Computed values

According to HSE06 on r2SCAN geometries, a Ga atom (bonded to 4 O; 3.25 Å from the defect) at an O vacancy (charge +2; the missing O was bonded to 1 In, 1 Ga and 2 Zn; nearest metals Zn at 1.8 Å, Zn at 1.8 Å, Ga at 2.7 Å, In at 3.0 Å and Zn at 3.0 Å) in melt-quenched amorphous InGaZnO4 (quench rate 3 K/ps) (remark: such values missed their lab check; a learned potential made the glass; includes a lasting rearrangement of the glass; the sign means little, as η is near 1) has a quadrupole coupling C_Q of ⁷¹Ga of 6.1 MHz.